Simulation summary

With HSE06, we obtain for Pd substituting for Ni in ZrNi4In (F-43m) (1 in 16) a mean density of states in a window of roughly ±0.4 eV centred on E_F of 0.584 states/eV per atom.